Computed values

interstitial H in amorphous InGaZnO4 of low density (4.75 g/cm³), 168-atom sample no. 2 | HSE06 (relaxed in HSE06) + transition-state theory with r²SCAN prefactors (remark: a learned potential made the glass; the activation energy is too high, to judge by measurements) | log₁₀(D / cm² s⁻¹) at 100 °C for E<sub>F</sub> = E<sub>CBM</sub>, including trapping at q = -1: -23.7 | log₁₀(D / cm² s⁻¹) at 200 °C for E<sub>F</sub> = E<sub>CBM</sub>, including trapping at q = -1: -19.0 | log₁₀(D / cm² s⁻¹) at 300 °C for E<sub>F</sub> = E<sub>CBM</sub>, including trapping at q = -1: -15.9 | log₁₀(D / cm² s⁻¹) at 400 °C for E<sub>F</sub> = E<sub>CBM</sub>, including trapping at q = -1: -13.7